Simulation summary

| Crystal | Space group | Theory | Remark | Energy relative to the composition-weighted average of KAgO2 and KAuO2 in their P21/c forms [meV/atom] |
|---|---|---|---|---|
| K2AgAuO4 | P-1 | WC | doubtful: it includes the strain energy of another functional's geometry | -2.987 |